{"compound": "the gas-phase dissociative ionization e⁻ + Cr(C6H6)(CO)3 → Cr(CO)3 + C6H6⁺ + 2 e⁻", "method": "r2SCAN-D4//ωB97X-D3(BJ)", "remark": "not checked against measurements; the double hybrid and the other functionals disagree; a ground state's spin is unsure", "thermochemical onset at 0 K [eV]": 12.15}